Calculated properties

gaseous GeI2, name: diiodogermylene by B2GP-PLYP-D3(BJ)//ωB97X-D3(BJ) (remark: not checked against measurements) -> adiabatic ionization energy 8.87 eV, adiabatic electron affinity 1.82 eV
gaseous BF(NH2)2, name: diaminofluoroborane by CCSD(T)//ωB97X-D3(BJ) (remark: not checked against measurements) -> adiabatic ionization energy 9.74 eV
gaseous ZnCl2, name: zinc dichloride by CCSD(T)//ωB97X-D3(BJ) (remark: not checked against measurements) -> adiabatic ionization energy 11.75 eV, vertical electron affinity 0.28 eV, adiabatic electron affinity 1.02 eV, anion vertical detachment energy 2.33 eV
gaseous PtCp, name: (cyclopentadienyl)platinum by ωB97M-V//ωB97X-D3(BJ) (remark: not checked against measurements; a ground state's spin is unsure) -> adiabatic ionization energy 6.94 eV